{"formula": "Cr3TeI6Br", "sg": "P3m1, No. 156", "xc": "r2SCAN+U+rVV10", "distance between the nearest chromium and bromine atoms [Å]": 2.68, "distance between the nearest chromium and tellurium atoms [Å]": 2.72, "distance between the nearest chromium and iodine atoms [Å]": 2.75}